Computed values

1. pre-reactive complex for gas-phase ligand exchange between PtCl2(CO)2 and AlI3 to form PtClI(CO)2 and AlClI2, 2S+1 = 1: ωB97X-D3(BJ) scissile Pt–Cl bond distance 2.36 angstrom, Pt-Cl MBO (bond broken on reaction) 0.54, scissile Al–I bond distance 2.50 angstrom, Al-I MBO (bond broken on reaction) 0.99, Pt–I separation for the bond created by the reaction 3.20 angstrom, Mayer bond index of the Pt-I bond that the reaction creates 0.22
2. gas-phase ligand-exchange reaction PtF6 + AlCl3 → PtClF5 + AlCl2F: ωB97X-D3(BJ) Pt–Cl internuclear separation for the new bond in the first-listed product 2.23 angstrom, Mayer bond order of the new Pt-Cl bond in the first product 0.96, net atomic charge of Pt in the first product by Hirshfeld partitioning 0.91 e, interatomic distance R(Al-F) of the newly created bond in the second product 1.64 angstrom, Mayer bond order of the new Al-F bond in the second product 1.15, Hirshfeld charge on Al in the second product 0.64 e